DFT results

| Crystal | System | Method | Remark | Result |
|---|---|---|---|---|
| bare Cu(100) surface | ordered monolayer of the phosphonic acid C8H19O3P (R-PO(OH)2 → RPO3* + H2, R = octyl) | optB88-vdW on rev-vdW-DF2 geometries | this kind of calculation missed its lab check | packing density with the lowest energy per molecule among 3.94, 4.51 and 5.26 3.94 molecules/nm² |
| Al<sub>2</sub>O<sub>3</sub>(0001) (α phase, clean surface) | ordered monolayer of the alcohol C12H26O (R-OH → RO* + H*, R = dodecyl, H* on a surface anion) | rev-vdW-DF2 | this kind of calculation missed its lab check | packing density with the lowest energy per molecule among 2.56, 3.41 and 5.11 3.41 molecules/nm² |
| HfO<sub>2</sub>(001) (monoclinic, clean surface) | ordered monolayer of the alcohol C4H10O (R-OH → RO* + H*, R = butyl, H* on a surface anion) | r²SCAN+rVV10 on rev-vdW-DF2 geometries | this kind of calculation missed its lab check | molecular surface concentration (2.53 or 3.79, whichever has the lower energy per molecule) 2.53 molecules/nm² |
| bare Ru(0001) surface | ordered monolayer of the carboxylic acid C12H24O3 (R-COOH → RCOO* + ½ H2, R = 11-hydroxyundecyl) | rev-vdW-DF2 | this kind of calculation missed its lab check | packing density with the lowest energy per molecule among 3.97, 4.54 and 5.29 4.54 molecules/nm² |